First-principles data

- hydroxyl-terminated hexagonal La2O3(0001) with a surface OH density of 10.0 nm⁻², O atom (in C3H8AlO2; bonded to C and Al; accepting 2 H bonds from O) of the adsorbed product of the step O-AlMe(OiPr)* + H2O → O-Al(OH)(OiPr)* + CH4 (earlier: AlMe2(OiPr) monomer binds at O-H and loses Me as CH4), coverage 0.83 per nm²: r2SCAN ΔSCF on r2SCAN+rVV10 geometries (remark: its lab check passed, but had no case like this; one of several forms of this termination; the surface is metastable, as it has a lower form; the product may have lower forms; a little less sure, as it converged slowly) E_B(O 1s) (adsorbate-free surface E_vac = 0, calibrated to one experimental line) 535.17 eV
- clean (001) face of HfO2 in the monoclinic phase, surface O atom (bonded to 2 Hf; level with the adsorbate-free surface's top heavy atom) beside reacted Ta(NMe2)5 (split into C8H24N4Ta (on Hf and O) and C2H6N (on Hf)), coverage 0.95 per nm²: HSE06 ΔSCF on r2SCAN+rVV10 geometries (remark: its lab check passed, but had no case like this; the surface is metastable, as it has a lower form; includes a rearrangement of the slab; other products may be lower) E_B(O 1s) (adsorbate-free surface E_vac = 0, calibrated to one experimental line) 534.87 eV, ΔE_B(O 1s) relative to the substrate line -1.18 eV
- hydroxylated anatase TiO2(001), with 4.7 terminal OH per nm², surface O atom (bonded to H and 2 Ti; 0.9 Å below the adsorbate-free surface's top heavy atom) beside reacted MeSO3H (split into CH3O3S (on Ti) and H (on O)), coverage 0.78 per nm²: HSE06 ΔSCF on r2SCAN+rVV10 geometries (remark: its lab check passed, but had no case like this; the real surface's full reconstruction is left out; other products may be lower) E_B(O 1s) (adsorbate-free surface E_vac = 0, calibrated to one experimental line) 537.07 eV, ΔE_B(O 1s) relative to the substrate line 1.32 eV
- dried a-SiO2 slab with a free OH coverage of 1.4 nm⁻² and strained Si exposed at the surface, surface O atom (bonded to 2 Si, and to Mg of the adsorbate; 0.5 Å below the adsorbate-free surface's top heavy atom) beside intact adsorbed MgCp2, coverage 0.69 per nm²: PBEsol ΔSCF on r2SCAN+rVV10 geometries (remark: its lab check passed, but had no case like this; one small patch, and a learned potential made the glass; the surface is metastable, as it has a lower form; partly dissociated, with a bond stretched by over 18%; at best metastable, as a reacted form is lower) E_B(O 1s) (adsorbate-free surface E_vac = 0, calibrated to one experimental line) 537.34 eV, ΔE_B(O 1s) relative to the substrate line -0.84 eV
- hydroxylated monoclinic ZrO2(-111), with 4.5 bridging OH per nm², O atom (bonded to 2 H, and to Zr of the surface; donating an H bond to O) of intact adsorbed H2O, coverage 0.75 per nm²: r2SCAN ΔSCF on r2SCAN+rVV10 geometries (remark: its lab check passed, but had no case like this; a bond of the surface opens) E_B(O 1s) (adsorbate-free surface E_vac = 0, calibrated to one experimental line) 537.59 eV, ΔE_B(O 1s) relative to the substrate line 2.93 eV, O 1s initial-state shift vs. the substrate line 1.09 eV, final-state relaxation term in BE(O 1s) − BE(substrate O 1s) 1.84 eV
- clean wz-ZnO(10-10) surface, surface O atom (bonded to 3 Zn, and to Zr of the adsorbate; 0.3 Å above the adsorbate-free surface's top heavy atom) beside the adsorbed product of the step Zr(NMe2)4 → Zr(NMe2)3* + NMe2*, coverage 0.75 per nm²: PBEsol ΔSCF on r2SCAN+rVV10 geometries (remark: its lab check passed, but had no case like this; the product may have lower forms) E_B(O 1s) (adsorbate-free surface E_vac = 0, calibrated to one experimental line) 535.81 eV, ΔE_B(O 1s) relative to the substrate line 0.20 eV
- H-covered Ru(0001) (θ = 1 ML, fcc sites), O atom (bonded to S, and to Ru of the surface) of intact adsorbed SO2, coverage 0.99 per nm²: PBEsol ΔSCF on r2SCAN+rVV10 geometries (remark: a bond of the surface opens) O 1s core-level binding energy relative to E_F (calibrated against one experimental peak) 530.43 eV
- fluorinated bixbyite Y2O3(111) surface (3.1 bridging F/nm²), O atom (in C5HF6O2; bonded to C, and to Y of the surface; one of 2 alike) of reacted hexafluoroacetylacetone (enol) (split into C5HF6O2 (on Y) and H (on O)), coverage 0.52 per nm²: r2SCAN ΔSCF on r2SCAN+rVV10 geometries (remark: its lab check passed, but had no case like this; other products may be lower; less sure, as electrons probably drifted into a level that the hole pulls down) E_B(O 1s) (adsorbate-free surface E_vac = 0, calibrated to one experimental line) 537.02 eV, ΔE_B(O 1s) relative to the substrate line 3.04 eV, final-state relaxation term in BE(O 1s) − BE(substrate O 1s) 0.74 eV
- bare (010) face of beta-Ga2O3, surface O atom (bonded to 2 Ga, and to Al of the adsorbate; level with the adsorbate-free surface's top heavy atom) beside reacted AlCl3 (split into AlCl2 (on Ga and O) and Cl (on Ga)), coverage 0.73 per nm²: PBEsol ΔSCF on r2SCAN+rVV10 geometries (remark: its lab check passed, but had no case like this; the surface is metastable, as it has a lower form; other products may be lower) E_B(O 1s) (adsorbate-free surface E_vac = 0, calibrated to one experimental line) 537.15 eV, ΔE_B(O 1s) relative to the substrate line 0.73 eV
- bare Ni(111), O atom (in CO; bonded to C) of the adsorbed product of the step CoCp(CO)2 → Co(C5H5)(CO)* + CO*, coverage 1.20 per nm²: RPBE ΔSCF on r2SCAN+rVV10 geometries (remark: its lab check passed, but had no case like this; the product may have lower forms) O 1s core-level binding energy relative to E_F (calibrated against one experimental peak) 530.76 eV
- amorphous InGaZnO4 surface at a coverage of 6.9 OH per nm², surface O atom (bonded to 2 Ga, and to Sn of the adsorbate; 1.6 Å below the adsorbate-free surface's top heavy atom) beside the adsorbed product of the step O-Sn(NMe2)3* + H2O → O-Sn(NMe2)2(OH)* + HNMe2 (earlier: Sn(NMe2)4 binds at O-H and loses NMe2 as HNMe2), coverage 0.86 per nm²: r2SCAN ΔSCF on r2SCAN+rVV10 geometries (remark: its lab check passed, but had no case like this; one small patch, and a learned potential made the glass; the surface is metastable, as it has a lower form; the product may have lower forms) E_B(O 1s) (adsorbate-free surface E_vac = 0, calibrated to one experimental line) 535.16 eV, ΔE_B(O 1s) relative to the substrate line 0.61 eV, O 1s initial-state shift vs. the substrate line 0.20 eV, final-state relaxation term in BE(O 1s) − BE(substrate O 1s) 0.41 eV
- hydroxylated α-Al2O3(0001), with 15.3 bridging OH per nm², O atom (bonded to C and Ti; accepting an H bond from O; one of 4 alike) of intact adsorbed Ti(OEt)4, coverage 0.73 per nm²: HSE06 ΔSCF on r2SCAN+rVV10 geometries (remark: its lab check passed, but had no case like this) E_B(O 1s) (adsorbate-free surface E_vac = 0, calibrated to one experimental line) 535.86 eV, ΔE_B(O 1s) relative to the substrate line 1.71 eV
- adsorbate-free Ge(100) with buckled Ge-Ge dimers in a p(2×2) arrangement, O atom (in CH3O; bonded to C, and to Ge of the surface) of the adsorbed product of the step MeOH → OMe* + H* (MeOH dissociates at a bond to H), coverage 0.78 per nm²: HSE06 ΔSCF on r2SCAN+rVV10 geometries (remark: the product may have lower forms) E_B(O 1s) (adsorbate-free surface E_vac = 0, calibrated to one experimental line) 535.72 eV
- pristine Si0.5Ge0.5(100) with buckled dimers in a p(2×2) arrangement, O atom (bonded to H and C) of intact adsorbed HCOOH, coverage 0.82 per nm²: PBEsol ΔSCF on r2SCAN+rVV10 geometries (remark: one random arrangement of the alloy; less sure, as electrons probably drifted into a level that the hole pulls down) E_B(O 1s) (adsorbate-free surface E_vac = 0, calibrated to one experimental line) 538.75 eV
- β-Si3N4 (10-10) with surface densities of 4.5 nm⁻² for NH2 and 4.5 nm⁻² for NH, O atom (bonded to Si of the surface; accepting 2 H bonds from N) of reacted O2 (split into O (on Si) and H2NO (with NH2 from the slab, with no bond to the surface)), coverage 0.76 per nm²: PBEsol ΔSCF on r2SCAN+rVV10 geometries (remark: its lab check passed, but had no case like this; other products may be lower; less sure, as electrons probably drifted into a level that the hole pulls down) E_B(O 1s) (adsorbate-free surface E_vac = 0, calibrated to one experimental line) 533.77 eV
- TiN(111) with a full NH adlayer extending the nitrogen sublattice, O atom (bonded to Ti of the surface; accepting an H bond from O) of reacted H2O2 (split into O (on Ti) and H2O (with no bond to the surface)), coverage 1.08 per nm²: PBEsol ΔSCF on r2SCAN+rVV10 geometries (remark: its lab check passed, but had no case like this; an idealized termination; other products may be lower) O 1s core-level binding energy relative to E_F (calibrated against one experimental peak) 529.48 eV